DFT results

Compound; Space group; Functional; Result
Pu2Cl5; C2/c; r2SCAN+U; "average Bader charge of Pu 1.87 e; average Bader charge of Cl -0.75 e"
ordered Ba2.5Sr0.5In2; P4/mmm; r2SCAN meta-GGA; "average Bader charge of Ba 1.04 e; average Bader charge of Sr -0.19 e; average Bader charge of In -1.26 e"
Mg4Ga3; P-3; r2SCAN meta-GGA; "average Bader charge of Mg 1.47 e; average Bader charge of Ga -1.96 e"
Ga3RhCo2Zr3; P-62m; r2SCAN meta-GGA; "average Bader charge of Zr 1.51 e; average Bader charge of Co -1.22 e; average Bader charge of Rh -1.20 e; average Bader charge of Ga -0.30 e"